Calculated properties

At the r²SCAN+rVV10 level, 1T-SnSe2 (P-3m1) shows a heat of formation of -0.44 eV per atom. Measurements on it find a formation enthalpy of -125 kJ/mol, or -0.432 eV/atom (298 K).